DFT results

Crystal, Space group, System, Method, Remark, Result
Ru6Nb3TaCa2, I4mm, -, HSE12s, -, calculated energy gap 0.00 eV
RhGa4, P-421c, "(101) surface, 7.9 Å film", rSCAN, doubtful, DOS within ~0.2 eV of EF 0.224 states/eV per atom
Mn2Rh6B, Fm-3m, "(111) surface, 8.9 Å film", DFT-r2SCAN, -, electron work function 4.79 eV
Ni2Zr2Sb, -, "slab model of the (100) surface, about 10 Å thick (on the ordered crystal's own axes), with Au for the outermost Ni", DFT-PBEsol, -, average nearest-neighbor distance 2.600 angstrom; out-of-plane distance between the outermost atoms 9.202 angstrom; distance from a substituent to the closest unsubstituted atom of the slab 2.610 angstrom
LaCsSTe (11-20) surface, R3m, 8.9 Å film, DFT-r2SCAN, -, CBM depth below vacuum 1.95 eV
PdTeSe, P21/m, -, optB88-vdW, -, DOS within ~0.4 eV of EF 0.445 states/eV per atom
Sc2PdCu2, I4/mmm, "(100) surface, 9.9 Å film", DFT-r2SCAN, -, average nearest-neighbor distance 2.632 angstrom; extent of the slab's atomic coordinates along the surface normal 8.268 angstrom; separation of the closest pair of atoms 2.496 angstrom
Co3Ir2, I4/mmm, -, DFT-r2SCAN, -, magnetic moment per atom 1.22 μB/atom
ScHfSn, P4/nmm, -, DFT-PBEsol, -, bulk elastic modulus 89 GPa
Sc4Ru2PdGa, R-3m, -, DFT-HSE06, -, DOS within ~0.2 eV of EF 0.300 states/eV per atom
GaPdO2 (11-20) surface, R-3m, 5.9 Å film, SevenNet-0 (machine-learned potential), -, E_surf 0.78 J/m²
AlGa7Sb8, Amm2, "Si_Ga (site 3 of 4), 1 in 14", DFT-PBEsol, doubtful, ΔE_sub 0.92 eV
bct Sn (001) surface, I4/mmm, 11.8 Å film, MGGAC, doubtful, DOS within ~0.2 eV of EF 0.532 states/eV per atom
TiCoGe2, P4/nmm, "(100) surface, 7.4 Å film", DFT-r2SCAN, -, E_surf 1.75 J/m²
Sn3TeSe8, R-3m, -, HSE06+D3(BJ), -, calculated energy gap 0.34 eV
Zn4Ga6Al5In, C2/m, -, MACE-MPA-0 (machine-learned potential), -, volume per atom 17.6 Å3/atom